Task: estimate the DFT-r2SCAN result for the 193Ir Mössbauer spectrum of Y3Ir2Si4 in C2/m.
Answer: quadrupole splitting ΔEQ of Ir 2.70 mm/s, Vzz(Ir) 16.4 ×10²¹ V/m² and ηQ(Ir) 0.65

Task: estimate the r2SCAN + SOC result for CrRu5Al4 in P4/mmm.
Answer: MAE per unit volume 0.92 MJ/m³ and MAE 0.76 meV per magnetic atom